When Tc on Al's site in alpha-Al2O3 (R-3c) (net spin 1 μB at charge -1 and 0 μB at charge -2) is calculated with HSE06 (remark: a lower electronic state was found; such energies were too low in their lab check), the vertical PL energy, conduction band electron captured by the defect at q = -1 is 0.08 eV, the vertical photoionization energy for electron emission from charge state -2 is 2.55 eV, the vertical transition energy for radiative hole capture, initial charge state -2 is 5.57 eV and the E_abs for hole photoemission to the valence band from q = -1 (vertical) is 8.03 eV.
We ran DD-r2SCAN on La on Hf's site next to Zr on Hf's site in monoclinic HfO2 (P21/c) (net spin 2 μB at charge +1 and 1 μB at charge 0) (remark: such values missed their lab check) and found that its vertical PL energy, conduction band electron captured by the defect at q = +1 is 4.37 eV.
When a vacant silicon site adjacent to a fluorine interstitial defect (Va_Si–F_i) in 4H-silicon carbide (P6_3mc, no. 186) (at a hexagonal (h) Si lattice site, total spin moment 0 μB in the +1 charge state and 1 μB in the 0 charge state) is calculated with r²SCAN (remark: the same atoms are lower as another defect; the spin is unsure; such energies were too low in their lab check), the vertical PL energy, conduction band electron captured by the defect at q = +1 is 2.37 eV and the E_abs for hole photoemission to the valence band from q = +1 (vertical) is 0.23 eV.
We ran HISS on a fluorine interstitial defect (F_i) in α-quartz silica (spin-polarized, total moment 0 μB at charge state +1 and 1 μB at charge state 0, not the lowest-energy structure but a metastable one at charge state +1) (remark: the same atoms are lower as another defect; such values missed their lab check) and found that its vertical PL energy, conduction band electron captured by the defect at q = +1 is 1.66 eV and its E_abs for hole photoemission to the valence band from q = +1 (vertical) is 7.31 eV.
We ran HSE06 on interstitial O in wurtzite AlN (P63mc) (net spin 1 μB at charge -1 and 0 μB at charge -2, in a metastable form at charge -2) (remark: one charge is never the lowest (negative U); such energies were too low in their lab check) and found that its vertical PL energy, conduction band electron captured by the defect at q = -1 is 0.75 eV, its vertical photoionization energy for electron emission from charge state -2 is 4.08 eV, its vertical transition energy for radiative hole capture, initial charge state -2 is 1.51 eV and its E_abs for hole photoemission to the valence band from q = -1 (vertical) is 4.84 eV.
We ran DD-r2SCAN on gold substituting for titanium (Au_Ti) in rutile titanium dioxide (P4_2/mnm, no. 136) (spin-polarized, total moment 0 μB at charge state +1 and 1 μB at charge state 0) (remark: one charge is never the lowest (negative U); depends on the cell's size; a lower state was found; such values missed their lab check) and found that its vertical PL energy, conduction band electron captured by the defect at q = +1 is 0.68 eV and its vertical photoionization energy for electron emission from charge state 0 is 2.73 eV.
When silicon substituting for hafnium adjacent to a vacant oxygen site (Si_Hf–Va_O) in ordered Hf0.5Zr0.5O2 (Pc, no. 7) (at an O site coordinated by 2 Hf and 1 Zr (mean distance 2.11 Å), magnetic moment 1 μB in charge state -1 and 0 μB in charge state -2) is calculated with HSE06 (remark: it has rearranged away from the named sites; the host also self-traps holes; such energies were too low in their lab check), the vertical transition energy for radiative hole capture, initial charge state -2 is 3.79 eV.
When a substitutional cadmium atom (Cd_Si) in Si (silicon) (spin-polarized, total moment 1 μB at charge state -1 and 0 μB at charge state -2) is calculated with HISS (remark: such values missed their lab check), the vertical PL energy, conduction band electron captured by the defect at q = -1 is 0.25 eV, the vertical photoionization energy for electron emission from charge state -2 is 0.58 eV, the vertical transition energy for radiative hole capture, initial charge state -2 is 0.84 eV and the E_abs for hole photoemission to the valence band from q = -1 (vertical) is 1.17 eV.